Relaxed structures from a DFT study of B on Ga's site at the Ga core of the perfect 60° dislocation in GaAs (F-43m)

They can include metastable forms and reference structures, such as a clean host or a free molecule. Learned potentials proposed many of the starting structures, and made any amorphous part.

The defect in the dipole's cell (As288BGa287), relaxed in r2SCAN:
576
Lattice="18.9511 -19.7375 -0.8986 22.6495 19.7375 0.508 0 0 16.0337" pbc="T T T"
As 24.885 -0.418 -0.205
Ga 27.116 0.521 -0.234
As 23.037 -3.697 0.015
Ga 18.342 -2.881 -0.001
Ga 25.345 -2.855 0.02
Ga 23.193 -6.161 0.142
As 16.105 -3.756 0.086
As 20.638 -16.861 0.211
Ga 23.02 -16.025 0.207
As 23.189 -13.557 0.236
As 25.61 -10.27 0.23
Ga 20.932 -9.448 0.223
As 20.885 -6.986 0.164
As 27.965 -6.91 0.204
Ga 16.27 -6.198 0.224
As 30.345 -3.427 0.182
Ga 16.108 -16.039 0.271
As 16.271 -13.584 0.328
Ga 25.554 -12.763 0.252
Ga 18.577 -12.741 0.267
As 18.627 -10.284 0.267
Ga 27.955 -9.434 0.271
Ga 30.303 -5.984 0.272
Ga 14.066 -9.489 0.386
As 14.013 -7.064 0.39
Ga 11.647 -3.02 0.416
As 11.138 -0.645 0.383
As 11.781 -10.304 0.512
Ga 32.864 -2.726 0.483
Ga 9.477 -6.372 0.622
As 7.164 -7.053 0.726
As 9.473 -3.99 0.745
As 40.404 -0.435 0.668
Ga 35.841 0.444 0.709
As 33.409 -0.299 0.751
As 36.442 2.86 0.84
Ga 5.168 -2.859 0.876
Ga 1.182 0.441 1.05
Ga 32.147 3.939 1.026
Ga 34.434 7.025 0.962
As 5.704 -0.442 1.073
Ga 8.132 0.329 1.068
As 8.821 2.742 1.138
As 32.117 6.331 1.06
As 29.94 2.952 1.22
As 11.316 6.003 1.25
Ga 27.572 7.063 1.246
Ga 29.818 10.277 1.166
Ga 11.358 3.45 1.265
Ga 13.652 6.924 1.326
As 13.658 9.447 1.274
As 27.529 9.484 1.262
Ga 16.002 10.275 1.348
Ga 25.333 13.586 1.342
Ga 25.447 3.751 1.415
As 18.407 6.153 1.408
As 25.317 6.193 1.358
Ga 20.712 6.984 1.405
As 20.67 9.445 1.377
Ga 22.974 10.282 1.353
As 23.028 12.738 1.381
As 16.063 12.764 1.353
Ga 18.423 13.56 1.396
As 25.501 16.038 1.42
As 14.45 -0.544 1.546
As 16.256 2.834 1.463
As 23.217 2.861 1.508
Ga 18.558 3.687 1.493
As 18.612 16.024 1.458
Ga 20.986 16.864 1.466
Ga 16.681 0.385 1.668
Ga 23.642 0.423 1.734
As 21.383 -0.438 1.752
As 28.575 -0.155 1.794
B 30.179 1.069 1.935
As 19.53 -3.715 2.025
Ga 21.807 -2.879 1.986
As 26.671 -3.576 2.061
Ga 14.937 -2.93 2.072
Ga 29.036 -2.666 2.132
Ga 19.53 -16.022 2.222
Ga 22.043 -12.726 2.24
As 22.105 -10.256 2.228
Ga 24.438 -9.43 2.224
As 17.425 -7.015 2.227
As 24.419 -6.944 2.16
Ga 19.704 -6.17 2.158
Ga 26.752 -6.083 2.182
As 17.189 -16.885 2.259
As 19.711 -13.561 2.262
Ga 15.168 -12.74 2.345
As 29.12 -10.315 2.293
Ga 17.482 -9.463 2.275
As 31.479 -6.883 2.305
As 15.197 -10.303 2.375
Ga 12.874 -6.267 2.412
As 12.753 -3.854 2.399
Ga 10.642 -9.525 2.539
Ga 33.854 -6.11 2.451
As 33.997 -3.625 2.502
As 10.617 -7.127 2.598
Ga 36.431 -2.861 2.566
As 36.923 -0.428 2.688
Ga 39.319 0.421 2.679
Ga 32.176 0.771 2.653
Ga 6.076 -6.21 2.755
Ga 8.462 -3.098 2.792
As 6.159 -3.778 2.855
Ga 35.426 3.766 2.861
As 35.524 6.193 2.945
As 2.26 -0.417 3.045
As 33.135 3.029 2.995
As 9.048 -0.73 3.094
Ga 4.642 0.435 3.075
As 5.201 2.863 3.106
Ga 7.651 3.619 3.137
Ga 31.004 7.11 3.092
As 30.968 9.511 3.147
Ga 28.774 3.869 3.224
As 7.76 6.113 3.161
As 28.735 6.283 3.223
Ga 10.139 6.891 3.233
As 12.67 2.704 3.308
As 24.115 9.457 3.35
Ga 12.489 10.322 3.257
Ga 26.398 10.301 3.28
As 26.428 12.737 3.328
Ga 13.149 0.233 3.428
As 26.596 2.926 3.43
Ga 14.99 3.636 3.423
As 14.88 6.123 3.354
As 21.885 6.161 3.414
Ga 17.207 6.968 3.398
Ga 24.163 7.009 3.365
As 17.18 9.446 3.361
Ga 19.509 10.266 3.381
As 19.571 12.731 3.397
Ga 21.9 13.565 3.394
Ga 24.429 16.887 3.44
As 19.771 2.858 3.522
Ga 22.044 3.706 3.494
As 22.093 16.022 3.458
As 17.909 -0.445 3.72
Ga 20.17 0.412 3.712
Ga 27.119 0.537 3.727
As 24.891 -0.419 3.759
As 23.037 -3.696 4.018
Ga 18.343 -2.879 4.006
Ga 25.347 -2.857 4.018
Ga 23.194 -6.161 4.146
As 16.107 -3.753 4.094
As 20.638 -16.862 4.217
Ga 23.02 -16.026 4.214
As 23.189 -13.557 4.243
As 25.61 -10.27 4.238
Ga 20.932 -9.448 4.229
As 20.886 -6.985 4.169
As 27.964 -6.91 4.212
Ga 16.273 -6.194 4.231
As 30.349 -3.432 4.203
Ga 16.106 -16.039 4.273
As 16.27 -13.583 4.334
Ga 25.554 -12.763 4.258
Ga 18.576 -12.741 4.272
As 18.627 -10.284 4.274
Ga 27.955 -9.434 4.275
Ga 30.304 -5.99 4.278
Ga 14.072 -9.481 4.394
As 14.017 -7.058 4.398
Ga 11.647 -3.02 4.424
As 11.139 -0.645 4.392
As 11.788 -10.29 4.521
Ga 32.853 -2.702 4.495
Ga 9.478 -6.372 4.63
As 33.311 -0.249 4.629
As 7.165 -7.053 4.734
As 40.407 -0.437 4.666
Ga 35.788 0.457 4.663
As 9.473 -3.989 4.753
As 36.438 2.861 4.843
Ga 5.169 -2.859 4.885
Ga 32.138 3.97 5.018
Ga 34.444 7.042 4.972
As 5.704 -0.442 5.081
Ga 8.132 0.329 5.076
Ga 1.184 0.44 5.054
As 8.821 2.742 5.146
As 32.132 6.358 5.077
As 29.906 3.114 5.21
Ga 27.573 7.062 5.249
Ga 29.819 10.277 5.173
Ga 11.359 3.45 5.274
As 11.316 6.003 5.258
Ga 13.653 6.924 5.335
As 13.659 9.447 5.282
As 27.529 9.484 5.264
Ga 25.333 13.586 5.349
Ga 25.449 3.75 5.44
As 18.408 6.153 5.416
As 25.319 6.191 5.365
Ga 20.713 6.984 5.414
As 20.671 9.445 5.385
Ga 16.003 10.275 5.356
Ga 22.975 10.282 5.361
As 23.028 12.738 5.389
As 16.063 12.764 5.357
Ga 18.424 13.56 5.403
As 25.502 16.038 5.428
As 16.256 2.835 5.471
As 23.218 2.86 5.513
Ga 18.559 3.687 5.5
As 18.612 16.024 5.461
Ga 20.987 16.862 5.471
As 14.451 -0.544 5.554
As 21.392 -0.436 5.749
Ga 16.681 0.386 5.676
Ga 23.656 0.425 5.725
As 28.281 -0.358 5.795
As 19.532 -3.712 6.031
Ga 21.809 -2.878 5.992
As 26.613 -3.654 6.072
Ga 14.938 -2.929 6.08
Ga 28.957 -2.773 6.132
Ga 19.527 -16.025 6.227
Ga 22.037 -12.734 6.248
As 22.095 -10.267 6.236
Ga 24.425 -9.451 6.232
As 17.428 -7.011 6.235
As 24.394 -6.974 6.168
Ga 19.707 -6.168 6.165
Ga 26.721 -6.134 6.194
Ga 30.254 0.915 6.153
As 17.186 -16.886 6.262
As 19.706 -13.565 6.269
As 29.12 -10.314 6.299
Ga 17.488 -9.458 6.284
As 31.479 -6.883 6.313
Ga 15.182 -12.729 6.354
As 15.203 -10.294 6.383
Ga 12.875 -6.264 6.42
As 12.754 -3.852 6.408
Ga 10.643 -9.521 6.549
Ga 33.854 -6.109 6.452
As 34.007 -3.62 6.493
As 10.618 -7.123 6.607
Ga 36.438 -2.854 6.568
As 36.903 -0.417 6.651
Ga 39.307 0.422 6.664
Ga 6.077 -6.21 6.763
Ga 8.462 -3.097 6.8
Ga 32.563 0.729 6.799
As 6.159 -3.778 6.863
Ga 35.458 3.789 6.871
As 33.169 3.085 6.993
As 35.54 6.211 6.954
As 9.048 -0.729 7.103
As 2.261 -0.418 7.052
Ga 4.642 0.434 7.082
As 5.2 2.862 7.114
Ga 7.651 3.619 7.145
Ga 30.998 7.119 7.103
Ga 28.759 3.922 7.207
As 7.759 6.113 7.169
Ga 10.139 6.891 7.24
As 30.968 9.519 7.158
As 12.671 2.705 7.317
As 28.717 6.323 7.251
Ga 12.489 10.322 7.265
Ga 26.399 10.3 7.287
As 26.429 12.737 7.335
Ga 13.151 0.234 7.438
As 26.601 2.916 7.445
Ga 14.992 3.636 7.432
As 14.881 6.123 7.363
As 21.887 6.16 7.422
Ga 17.209 6.967 7.407
Ga 24.165 7.01 7.375
As 17.181 9.445 7.368
As 24.116 9.457 7.358
Ga 19.51 10.265 7.389
As 19.572 12.731 7.404
Ga 21.901 13.565 7.402
Ga 24.429 16.885 7.448
As 19.771 2.858 7.529
Ga 22.044 3.704 7.504
As 22.093 16.023 7.465
As 17.913 -0.445 7.725
Ga 20.175 0.411 7.715
Ga 27.04 0.496 7.741
As 24.824 -0.434 7.791
As 23.022 -3.708 8.029
Ga 18.344 -2.879 8.014
Ga 25.327 -2.871 8.031
As 16.108 -3.752 8.102
As 20.636 -16.862 8.223
Ga 23.019 -16.027 8.221
As 25.608 -10.275 8.246
Ga 20.93 -9.452 8.238
As 20.879 -6.991 8.179
As 27.961 -6.921 8.222
Ga 16.274 -6.193 8.239
Ga 23.185 -6.172 8.157
As 30.34 -3.435 8.207
Ga 16.119 -16.036 8.284
As 16.276 -13.582 8.343
As 23.187 -13.56 8.251
Ga 25.552 -12.767 8.267
Ga 18.58 -12.741 8.282
As 18.626 -10.285 8.283
Ga 27.954 -9.441 8.286
Ga 30.302 -5.992 8.288
Ga 14.074 -9.479 8.403
As 14.017 -7.057 8.407
Ga 11.648 -3.019 8.433
As 11.14 -0.644 8.401
As 11.789 -10.288 8.53
Ga 32.881 -2.742 8.503
Ga 9.478 -6.37 8.639
As 7.165 -7.049 8.744
As 40.397 -0.432 8.662
As 33.51 -0.325 8.743
Ga 35.911 0.443 8.704
As 9.474 -3.988 8.762
Ga 5.168 -2.86 8.893
As 36.458 2.867 8.854
Ga 32.139 3.971 9.029
Ga 34.447 7.045 8.979
As 5.701 -0.442 9.09
Ga 8.13 0.328 9.085
Ga 1.177 0.44 9.056
As 32.134 6.36 9.082
As 8.82 2.742 9.155
As 29.899 3.123 9.187
Ga 29.818 10.281 9.185
Ga 11.358 3.45 9.282
As 11.316 6.003 9.266
Ga 13.652 6.924 9.343
Ga 27.559 7.084 9.271
As 13.658 9.446 9.29
As 27.524 9.501 9.282
Ga 25.444 3.744 9.438
As 18.409 6.153 9.425
As 25.315 6.189 9.377
Ga 20.715 6.983 9.422
As 20.672 9.445 9.394
Ga 16.002 10.276 9.361
Ga 22.977 10.283 9.371
As 23.028 12.739 9.398
As 16.062 12.766 9.362
Ga 18.423 13.562 9.409
Ga 25.335 13.581 9.36
As 25.502 16.035 9.437
As 16.258 2.834 9.48
As 23.212 2.861 9.526
Ga 18.561 3.686 9.51
As 18.615 16.027 9.464
Ga 20.988 16.866 9.478
As 14.455 -0.543 9.563
Ga 16.687 0.386 9.685
As 21.367 -0.442 9.768
As 28.274 -0.358 9.795
Ga 23.62 0.422 9.752
As 19.525 -3.717 10.042
Ga 21.801 -2.883 10.003
As 26.608 -3.658 10.08
Ga 14.939 -2.929 10.089
Ga 28.952 -2.772 10.138
Ga 30.271 0.903 10.067
Ga 19.533 -16.024 10.238
As 22.094 -10.269 10.245
Ga 24.425 -9.454 10.241
As 17.425 -7.014 10.244
As 24.392 -6.978 10.177
Ga 19.703 -6.172 10.176
Ga 26.719 -6.138 10.202
As 17.197 -16.884 10.275
As 19.709 -13.565 10.279
Ga 22.039 -12.735 10.257
As 29.119 -10.319 10.31
Ga 17.487 -9.46 10.293
As 31.478 -6.887 10.323
Ga 15.183 -12.73 10.362
As 15.202 -10.295 10.392
Ga 12.876 -6.264 10.429
As 12.755 -3.851 10.416
Ga 33.856 -6.124 10.466
As 34.016 -3.641 10.514
Ga 10.644 -9.521 10.557
As 10.618 -7.123 10.616
Ga 36.451 -2.864 10.581
As 36.97 -0.434 10.695
Ga 39.347 0.42 10.69
Ga 6.076 -6.209 10.774
Ga 8.461 -3.098 10.809
Ga 32.572 0.727 10.784
As 6.158 -3.778 10.873
Ga 35.462 3.788 10.879
As 33.171 3.083 11
As 35.541 6.21 10.961
As 9.047 -0.729 11.112
As 2.251 -0.414 11.059
Ga 4.636 0.435 11.09
As 5.197 2.862 11.122
Ga 30.999 7.116 11.109
Ga 7.649 3.618 11.153
Ga 28.757 3.913 11.206
As 7.758 6.111 11.178
Ga 10.138 6.889 11.25
As 30.969 9.517 11.166
As 12.67 2.705 11.325
As 28.719 6.317 11.255
Ga 12.488 10.319 11.274
Ga 26.4 10.298 11.309
Ga 13.151 0.233 11.445
As 26.598 2.914 11.447
Ga 14.991 3.636 11.44
As 14.88 6.123 11.371
As 21.886 6.16 11.434
Ga 17.208 6.968 11.414
Ga 24.164 7.01 11.385
As 17.18 9.447 11.376
As 24.115 9.458 11.369
Ga 19.509 10.267 11.396
As 19.57 12.734 11.412
As 26.429 12.735 11.351
Ga 21.9 13.568 11.41
As 19.771 2.857 11.542
Ga 22.044 3.704 11.516
As 22.091 16.026 11.474
Ga 24.427 16.888 11.455
As 17.911 -0.445 11.742
Ga 20.173 0.411 11.738
Ga 27.044 0.497 11.748
As 24.827 -0.435 11.798
As 23.021 -3.709 12.038
Ga 18.344 -2.88 12.026
Ga 25.326 -2.872 12.041
As 16.107 -3.754 12.112
As 20.638 -16.862 12.236
Ga 23.02 -16.027 12.232
Ga 20.93 -9.453 12.248
As 20.878 -6.992 12.188
As 27.961 -6.921 12.23
Ga 16.273 -6.194 12.249
Ga 23.185 -6.172 12.166
As 30.34 -3.435 12.211
Ga 16.12 -16.037 12.293
As 23.188 -13.56 12.261
Ga 25.553 -12.767 12.277
Ga 18.579 -12.742 12.291
As 18.625 -10.286 12.292
As 25.608 -10.275 12.255
Ga 27.954 -9.44 12.295
Ga 30.302 -5.992 12.296
As 16.275 -13.582 12.353
Ga 14.073 -9.481 12.412
As 14.017 -7.058 12.416
Ga 11.647 -3.02 12.442
As 11.139 -0.644 12.408
As 11.789 -10.29 12.538
Ga 32.881 -2.743 12.511
Ga 9.477 -6.372 12.648
As 40.408 -0.434 12.694
As 33.51 -0.325 12.736
Ga 35.913 0.442 12.71
As 7.164 -7.053 12.753
As 9.473 -3.99 12.771
Ga 5.167 -2.858 12.902
As 36.458 2.865 12.862
Ga 32.138 3.966 13.038
Ga 34.447 7.042 12.987
As 5.7 -0.44 13.097
Ga 8.129 0.329 13.093
Ga 1.183 0.44 13.076
As 32.134 6.355 13.087
As 8.819 2.742 13.163
As 29.902 3.109 13.185
Ga 29.817 10.277 13.193
Ga 11.358 3.45 13.291
As 11.315 6.003 13.275
Ga 27.576 7.049 13.292
As 13.658 9.446 13.3
As 27.531 9.475 13.298
Ga 25.449 3.748 13.441
As 18.407 6.154 13.433
As 25.318 6.19 13.386
Ga 13.652 6.924 13.352
Ga 20.712 6.985 13.431
As 20.67 9.446 13.402
Ga 16.003 10.273 13.373
Ga 22.974 10.284 13.379
As 23.027 12.74 13.406
As 16.064 12.761 13.377
Ga 18.424 13.559 13.421
Ga 25.332 13.588 13.368
As 25.499 16.04 13.445
As 16.256 2.834 13.489
As 23.219 2.86 13.536
Ga 18.558 3.687 13.519
As 18.617 16.024 13.482
Ga 20.99 16.865 13.491
As 14.45 -0.545 13.572
Ga 16.68 0.385 13.695
As 21.39 -0.436 13.787
As 28.271 -0.359 13.805
Ga 23.653 0.424 13.774
Ga 21.808 -2.879 14.016
Ga 30.281 0.882 14.045
As 19.531 -3.714 14.052
As 26.61 -3.656 14.088
Ga 14.937 -2.931 14.098
Ga 28.953 -2.769 14.143
Ga 19.528 -16.025 14.249
Ga 24.425 -9.452 14.249
As 24.393 -6.975 14.186
Ga 19.706 -6.169 14.186
Ga 26.72 -6.135 14.208
As 17.189 -16.885 14.287
As 19.707 -13.566 14.289
Ga 22.038 -12.734 14.266
As 22.095 -10.268 14.254
As 29.119 -10.315 14.319
Ga 17.486 -9.46 14.302
As 17.427 -7.013 14.254
As 31.478 -6.882 14.332
Ga 15.18 -12.732 14.372
As 15.202 -10.297 14.401
Ga 12.873 -6.268 14.438
As 12.753 -3.854 14.425
Ga 33.856 -6.118 14.477
As 34.012 -3.634 14.528
Ga 10.641 -9.527 14.565
As 10.616 -7.128 14.624
Ga 36.443 -2.86 14.593
As 36.93 -0.426 14.726
Ga 39.323 0.421 14.71
Ga 6.075 -6.209 14.781
Ga 8.461 -3.098 14.817
Ga 32.57 0.711 14.776
As 6.158 -3.778 14.88
Ga 35.456 3.784 14.886
As 33.166 3.07 15.006
As 35.538 6.206 14.969
As 9.046 -0.729 15.119
As 2.259 -0.415 15.073
Ga 4.641 0.435 15.102
As 5.2 2.863 15.133
Ga 30.999 7.109 15.114
Ga 7.651 3.62 15.163
Ga 28.783 3.838 15.244
As 7.759 6.113 15.187
As 30.966 9.51 15.174
As 12.669 2.704 15.334
As 28.74 6.26 15.281
Ga 10.139 6.891 15.259
Ga 12.488 10.323 15.283
Ga 26.399 10.301 15.309
Ga 14.99 3.636 15.449
As 14.88 6.123 15.38
As 21.885 6.161 15.44
Ga 17.207 6.968 15.424
Ga 24.162 7.01 15.391
As 17.18 9.445 15.387
As 24.114 9.458 15.375
Ga 19.509 10.266 15.406
As 19.571 12.731 15.423
As 26.428 12.737 15.355
Ga 21.9 13.566 15.42
Ga 13.149 0.233 15.454
As 19.771 2.858 15.549
As 26.596 2.913 15.456
Ga 22.044 3.705 15.522
As 22.092 16.024 15.486
Ga 24.428 16.888 15.466
As 17.909 -0.446 15.747
Ga 20.17 0.411 15.742
